First-principles data

1. Be4Nb4N7 [P63/m]: DFT-r2SCAN formation energy -1.17 eV/atom